{"formula": "In-Ga-Zn oxide (amorphous, 3:2:1 metal atomic ratio)", "case": "O atom (neighbours Ga at 1.91 Å (which has 4 O), In at 2.15 Å (4 O), In at 2.15 Å (6 O), Zn at 2.18 Å (5 O); 3.19 Å from the defect) at an O vacancy with one H 3.1 Å away (charge 0; as H on metal; the missing O was bonded to 2 In and 2 Ga; the metals nearest to the vacant site are Zn at 2.2 Å, In at 2.2 Å, In at 2.3 Å, In at 2.5 Å and Ga at 3.6 Å)", "xc": "HSE06 on r2SCAN geometries", "remark": "not checked against measurements; a learned potential made the glass; it may ionize in a larger cell; this form is never the stable one in HSE06", "isotropic hyperfine interaction constant of the ¹⁷O nucleus [MHz]": -76.7, "principal value of A(¹⁷O) with the smallest magnitude [MHz]": -69.0, "intermediate-magnitude principal value of the ¹⁷O hyperfine tensor [MHz]": -69.0, "principal ¹⁷O hyperfine coupling constant of largest magnitude [MHz]": -92.0}